Crystal	Symmetry	System	Theory	Remark	Result
AgCuAl2Se4	I-42m	Gd on Ag's site, in the growth that favours it most	r2SCAN with HSE06 band edges	-	defect formation energy at the valence band maximum (q = +2) 0.65 eV
Bi2Mg4O9	P-3c1, #165	O_i defect, in equilibrium with the phases into which the crystal would decompose	r2SCAN with HSE06 band edges	-	defect formation energy at the valence band maximum (q = +2) 0.00 eV; defect formation energy at the valence band maximum (q = +1) 0.68 eV
Co6NiPt5	Immm, #71	-	r2SCAN + SOC	-	Ni orbital moment for magnetization along the b axis 0.017 Bohr magnetons; Ni orbital magnetic moment (spin quantization axis along a) 0.037 Bohr magnetons
K2RhO3	P63/mcm, #193	-	r2SCAN shifted to the HSE06 gap	-	computed offset of the absorption onset above the band gap 0.01 eV; direct optical absorption onset E_onset at 10 μm⁻¹ 1.67 eV; ideal solar cell efficiency for a 0.5 μm thick absorber with direct absorption only 29.4 %
AlGeO3	P-31m	Cl on O's site, in the growth that favours it most	r2SCAN with HSE06 band edges	further charges may be stable	defect formation energy at the valence band maximum (q = +1) -0.64 eV
SrZnIrO5	C2/c, #15	-	r2SCAN	-	electric field gradient Vzz at Ir 12.7 ×10²¹ V/m²; η of the EFG at Ir 0.28; Ir NQCC (absolute value) 250 MHz; highest Ir NQR frequency 127 MHz
MgOs3B4	Cmcm, #63	conduction electrons	r2SCAN + SOC	The undoped crystal's own electrons and holes change the coefficient by 10 μV/K or more up to 10²¹ per cm³ at 300 K, up to 10²¹ at 600 K and up to 10²¹ at 900 K, and the second set's often at heavier doping and lower temperature too. Those values, of which some even have their sign reversed, hang on the overlap, and on giving electrons and holes the same relaxation time. r2SCAN can close a real gap. HSE06 gives these bands no gap	Seebeck coefficient (1e+20 cm⁻³ doping, 600 K) 1 μV K⁻¹
amorphous BNbO4 on Ge	-	-	r2SCAN	a learned potential made the glass; this method failed its lab check	mass density of the insulator 2.936 g/cm³; insulator's high-frequency relative permittivity ε∞ 3.116
LaIr2Si	Cmcm, #63	-	r2SCAN	-	η of the EFG at La 0.12
Sr8CuN2	C2/m, #12	-	r2SCAN+rVV10	-	density of states at the Fermi energy 0.46 per eV per atom; unenhanced Sommerfeld coefficient γ 11.8 mJ/(mol K²)
SrSbO2F	P21/m	-	r2SCAN	-	root-mean-square displacement of Sr along one axis at 298 K 0.101 angstrom; root-mean-square displacement of Sb along one axis at 298 K 0.113 angstrom; root-mean-square displacement of O along one axis at 298 K 0.129 angstrom; root-mean-square displacement of F along one axis at 298 K 0.123 angstrom
CsFe(SO4)2	P-3m1, #164	-	r2SCAN + SOC	-	anisotropy constant K 0.019 MJ/m³; magnetocrystalline anisotropy energy 0.023 meV per magnetic atom
LaAuSb	P3m1	197Au Mössbauer spectrum	r2SCAN+rVV10	-	quadrupolar splitting for Au 0.96 mm/s; electric field gradient Vzz at Au 9.04 ×10²¹ V/m²; η of the EFG at Au 0.00
La2PtSn	Amm2, #38	-	r2SCAN	-	electric field gradient Vzz at Pt 29.5 ×10²¹ V/m²; η of the EFG at Pt 0.17
BiFeO3 (11-20) on K2Te (110)	-	-	r2SCAN+rVV10	-	work of separation (WoS) 0.86 J m⁻²; interface dipole 0.42 eV
NiAu2Sn4	R-3m, #166	197Au Mössbauer spectroscopy	r2SCAN	-	quadrupolar splitting for Au -0.86 mm/s; electric field gradient Vzz at Au -8.07 ×10²¹ V/m²; η of the EFG at Au 0.03